Q: What does DFT-r2SCAN give for Ca2ZrTiSi2O10 [P-1] (temperature: 300 K)?
A: The cutoff frequency for 50% of the phonon heat transport is 92 1/cm and the cutoff frequency for 90% of the phonon heat transport is 491 1/cm.

Q: What does DFT-r2SCAN give for MgSnF6 (magnesium hexafluorostannate) [R-3] (temperature: 300 K)?
A: The cutoff frequency for 50% of the phonon heat transport is 68 1/cm and the cutoff frequency for 90% of the phonon heat transport is 189 1/cm.

Task: estimate the DFT-r2SCAN result for GaAl3N4 [Cm] (temperature: 600 K).
Answer: cutoff frequency for 50% of the phonon heat transport 114 1/cm and cutoff frequency for 90% of the phonon heat transport 333 1/cm

Task: estimate the r2SCAN+rVV10 result for AgCd2AlTe4 [I-42m] (temperature: 300 K).
Answer: cutoff frequency for 50% of the phonon heat transport 18 1/cm and cutoff frequency for 90% of the phonon heat transport 55 1/cm

Task: estimate the r2SCAN+U result for CuCoO3 [R-3] (temperature: 600 K).
Answer: cutoff frequency for 50% of the phonon heat transport 109 1/cm and cutoff frequency for 90% of the phonon heat transport 232 1/cm

Task: estimate the DFT-r2SCAN result for BaSrTi2N4 [P4mm] (temperature: 600 K).
Answer: cutoff frequency for 50% of the phonon heat transport 80 1/cm and cutoff frequency for 90% of the phonon heat transport 509 1/cm

Task: estimate the r2SCAN+rVV10 result for Ba2GaSbO [P2_1/m] (temperature: 600 K).
Answer: cutoff frequency for 50% of the phonon heat transport 37 1/cm and cutoff frequency for 90% of the phonon heat transport 91 1/cm

Task: estimate the DFT-r2SCAN result for CdAl4As4S [R3m] (temperature: 600 K).
Answer: cutoff frequency for 50% of the phonon heat transport 76 1/cm and cutoff frequency for 90% of the phonon heat transport 132 1/cm